In<sub>2</sub>O(PO<sub>4</sub>) in P-1, #2 / perturbation theory (r2SCAN) / electronic permittivity, as AMSET was given it: 3.9
AlSiS in R-3m, #166, temperature: 900, bands: hse06, carriers: electrons, doping: 19 / perturbation theory (r2SCAN) / electronic permittivity, as AMSET was given it: 6.6